Within HSE06 ΔSCF on r2SCAN geometries, a Ga atom (neighbours O at 1.83, 1.84 and 1.89 Å; H at 1.65 Å; nearest metal Ga at 3.06 Å; 1.65 Å from the defect) at an O vacancy holding two H (charge 0; as two H on metals; the missing O was bonded to 1 In, 1 Ga and 2 Zn; nearest metals Ga at 1.9 Å, Zn at 2.1 Å, Zn at 3.1 Å, In at 3.3 Å and In at 3.4 Å) in amorphous InGaZnO4 cooled from the melt at 270 K/ps (remark: not checked against measurements; a learned potential made the glass; includes a lasting rearrangement of the glass) is found to have a Ga 2p core-level shift (CLS) from the mean Ga binding energy in the pristine film of -0.03 eV.
Within LAK ΔSCF on r2SCAN geometries, a Ga atom (with a share of the trapped electrons; neighbours O at 1.89, 1.94 and 1.95 Å; nearest metal In at 2.81 Å; 1.81 Å from the defect) at an O vacancy holding one H (charge -1; as H on metal; the missing O was bonded to 1 In, 2 Ga and 1 Zn; nearest metals Ga at 1.8 Å, In at 2.0 Å, In at 2.2 Å, Zn at 2.5 Å and In at 3.2 Å) in amorphous 1:2:1 indium-gallium-zinc oxide (remark: not checked against measurements; a learned potential made the glass; the structure isn't a minimum in HSE06; metals trap two of the electrons, and in HSE06 such forms are almost never as stable as charge +1; without the cell's charged background, about 0.2 eV higher per unit of positive charge) is found to have a Ga 2p core-level shift (CLS) from the mean Ga binding energy in the pristine film of -0.83 eV.
A Ga atom (neighbours O at 1.83, 1.84, 1.88 and 1.91 Å; nearest metal Ga at 2.83 Å; 2.77 Å from the defect) at interstitial H (charge +1; as a hydroxyl; nearest metals Ga at 2.4 Å, Ga at 2.5 Å, In at 2.5 Å, Ga at 2.8 Å and Ga at 2.9 Å) in a-InGaO (In:Ga = 1:5) was studied in r2SCAN ΔSCF (remark: not checked against measurements; a learned potential made the glass; without the cell's charged background, about 0.2 eV higher per unit of positive charge), where its Ga 2p core-level shift (CLS) from the mean Ga binding energy in the pristine film equals 0.09 eV.
Within HSE06 ΔSCF on r2SCAN geometries, a Si dopant on a Ga site (Si_Ga) in β-Ga2O3 (charge +1, on the Ga site with 4 O at 1.84 to 1.87 Å, atom: Ga with 4 O at 1.83 to 1.89 Å, 3.0 Å from the defect) (remark: such values missed their lab check, which had only other elements) is found to have a Ga 2p core-level shift relative to the same site in the perfect crystal of 0.57 eV and a Ga 2p core-level shift with respect to the site-averaged pristine bulk value of 0.62 eV.
Within LAK ΔSCF on r2SCAN geometries, a Ga atom (neighbours O at 1.88, 1.89, 1.99 and 2.23 Å; H at 1.64 Å; nearest metal Zn at 2.93 Å; 1.64 Å from the defect) at an O vacancy holding one H (charge -1; as H on metal; the missing O was bonded to 1 In, 1 Ga and 1 Zn; nearest metals In at 2.2 Å, In at 2.6 Å, Ga at 3.3 Å, Zn at 3.6 Å and Ga at 3.8 Å) in amorphous In-Ga-Zn oxide (In:Ga:Zn = 2:1:1) (remark: not checked against measurements; a learned potential made the glass; it may ionize in a larger cell; metals trap two of the electrons, and in HSE06 such forms are almost never as stable as charge +1; includes a lasting rearrangement of the glass; without the cell's charged background, about 0.2 eV higher per unit of positive charge) is found to have a Ga 2p core-level shift (CLS) from the mean Ga binding energy in the pristine film of -0.45 eV.
Within HSE06 ΔSCF on r2SCAN geometries, a Ga atom (with a share of the trapped electrons; neighbours O at 1.85, 1.89 and 1.95 Å; nearest metal Ga at 2.54 Å; 2.38 Å from the defect) at interstitial H (charge -1; as a hydroxyl; nearest metals Ga at 2.4 Å, In at 2.7 Å, In at 2.8 Å, Ga at 3.1 Å and Zn at 3.4 Å) in amorphous 1:3:2 indium-gallium-zinc oxide (remark: not checked against measurements; a learned potential made the glass; metals trap two of the electrons, and in HSE06 such forms are almost never as stable as charge +1; without the cell's charged background, about 0.2 eV higher per unit of positive charge) is found to have a Ga 2p core-level shift (CLS) from the mean Ga binding energy in the pristine film of -0.56 eV.
Within LAK ΔSCF on r2SCAN geometries, the nearest metal to an H on metal at an O vacancy holding two H (charge 0) in a-GaZnO (Ga:Zn = 5:1) (remark: not checked against measurements; a learned potential made the glass) is found to have a Ga 2p BE shift vs. the defect-free film's Ga mean (average of 4 Ga sites) of -0.07 eV, a lowest Ga 2p binding energy shift among 4 Ga sites with respect to the Ga average in the defect-free film of -0.30 eV, a maximum ΔEB(Ga 2p) over 4 Ga-occupied sites, referenced to the mean for Ga in the defect-free film of 0.13 eV and a 1σ scatter in ΔEB(Ga 2p) over 4 sites where the atom is Ga of 0.22 eV.
Within LAK ΔSCF on r2SCAN geometries, a Ga atom (with a share of the trapped electrons; neighbours O at 1.84, 1.90 and 2.01 Å; nearest metal Zn at 2.54 Å; 1.53 Å from the defect) at an O vacancy (charge 0; the missing O was bonded to 1 In, 1 Ga and 1 Zn; nearest metals Ga at 1.5 Å, Zn at 1.6 Å, In at 2.1 Å, In at 3.2 Å and In at 3.4 Å) in amorphous 4:2:3 indium-gallium-zinc oxide (remark: not checked against measurements; a learned potential made the glass) is found to have a Ga 2p core-level shift (CLS) from the mean Ga binding energy in the pristine film of -0.20 eV.
A Ga atom (with a share of the trapped electrons; neighbours O at 1.78, 1.92 and 2.02 Å; nearest metal Ga at 2.34 Å; 3.4 Å from the defect) at interstitial H (charge -1; as a hydroxyl; nearest metals Ga at 2.5 Å, In at 2.7 Å, In at 3.0 Å, In at 3.0 Å and In at 3.3 Å) in amorphous 3:1:1 indium-gallium-zinc oxide was studied in r2SCAN ΔSCF (remark: not checked against measurements; a learned potential made the glass; it may ionize in a larger cell; metals trap two of the electrons, and in HSE06 such forms are almost never as stable as charge +1; includes a lasting rearrangement of the glass; without the cell's charged background, about 0.2 eV higher per unit of positive charge), where its Ga 2p core-level shift (CLS) from the mean Ga binding energy in the pristine film equals -0.87 eV.
As on In's site in CuAu-I ordered InGaAs2 (P-4m2) (In and Ga in alternate (001) planes (the real alloy is mostly random), charge +2, atom: Ga with 4 As at 2.45 to 2.57 Å, 4.2 Å from the defect) was studied in PBEsol ΔSCF on r2SCAN geometries (remark: such values missed their lab check, which had only other elements; one k-point can split like atoms by about 0.3 eV), where its Ga 2p core-electron binding energy shift (ΔCEBE) relative to the pristine lattice equals 0.44 eV.
A Ga atom (neighbours O at 1.80, 1.83, 1.85 and 1.86 Å; nearest metal Zn at 2.76 Å) in a-GaZnO (Ga:Zn = 1:5) (pristine structure from quench run 1) was studied in LAK ΔSCF on r2SCAN geometries (remark: not checked against measurements; a learned potential made the glass), where its Ga 2p core-level shift (CLS) from the mean Ga binding energy in the pristine film equals -0.30 eV.
Within HSE06 ΔSCF on r2SCAN geometries, S on N's site next to a vacancy of Ga in wurtzite GaN (P63mc) (charge -2, atom: Ga with 3 N at 1.92 to 1.94 Å and 1 S at 2.25 Å, 2.3 Å from the defect) (remark: such values missed their lab check, which had only other elements) is found to have a Ga 2p core-electron binding energy shift (ΔCEBE) relative to the pristine lattice of -0.47 eV.
Within HSE06 ΔSCF on r2SCAN geometries, a Ga atom (neighbours O at 1.80, 1.85, 1.85 and 1.87 Å; nearest metal Ga at 2.93 Å; 3.14 Å from the defect) at interstitial H (charge +1; as a hydroxyl; nearest metals Zn at 2.3 Å, Ga at 2.4 Å, Ga at 2.8 Å, Zn at 3.0 Å and Zn at 3.1 Å) in a-GaZnO (Ga:Zn = 1:2) (remark: not checked against measurements; a learned potential made the glass; includes a lasting rearrangement of the glass; without the cell's charged background, about 0.2 eV higher per unit of positive charge) is found to have a Ga 2p core-level shift (CLS) from the mean Ga binding energy in the pristine film of -0.02 eV.
A Ga atom (with a share of the trapped electrons; neighbours O at 1.93, 1.94 and 1.95 Å; nearest metal Zn at 2.51 Å; 1.57 Å from the defect) at an O vacancy (charge 0; the missing O was bonded to 2 Ga and 1 Zn; nearest metals Zn at 1.6 Å, Ga at 1.6 Å, Ga at 2.7 Å, Zn at 3.7 Å and Ga at 3.7 Å) in a-GaZnO (Ga:Zn = 1:1) was studied in r2SCAN ΔSCF (remark: not checked against measurements; a learned potential made the glass), where its Ga 2p core-level shift (CLS) from the mean Ga binding energy in the pristine film equals -0.51 eV.
Within r2SCAN ΔSCF on HSE06 geometries, a Ga atom (bonded to 5 O at 1.89 to 2.03 Å; 2.1 Å from the defect's centre; 2.5 Å into the amorphous InGa3Zn2O8 from the interface) at an O vacancy (charge 0; 2.5 Å into the amorphous InGa3Zn2O8 from the interface) in a stack of amorphous HfO2 film on amorphous InGa3Zn2O8 (remark: atoms' shifts narrowly missed their lab check; one small model of the interface) is found to have a Ga 2p core-level shift with respect to the mean binding energy in the interior of a-InGa3Zn2O8 without the defect of -0.40 eV.
A Ga atom (neighbours O at 1.82, 1.83, 1.84 and 1.85 Å; nearest metal Ga at 2.99 Å; 3.81 Å from the defect) at interstitial H (charge +1; as a hydroxyl; nearest metals Zn at 2.3 Å, Zn at 2.6 Å, Zn at 2.6 Å, In at 2.7 Å and In at 2.8 Å) in amorphous 1:1:2 indium-gallium-zinc oxide was studied in LAK ΔSCF on r2SCAN geometries (remark: not checked against measurements; a learned potential made the glass; without the cell's charged background, about 0.2 eV higher per unit of positive charge), where its Ga 2p core-level shift (CLS) from the mean Ga binding energy in the pristine film equals -0.29 eV.